Calculated properties

At the DFT (LDA) level, a (111)-cut slab of CoPt3 (ca. 11 Å thick) shows a DOS within ~0.2 eV of EF of 1.530 states/eV per atom, a spin polarization P close to the Fermi level of -42.16 % and a maximum spin magnetic moment on a single atom of 1.906 Bohr magnetons. According to SG4, W2IrRh in P4/mmm has a DOS within ~0.2 eV of EF of 0.452 states/eV per atom and an average band velocity magnitude at EF of 7.151 10⁵ m/s.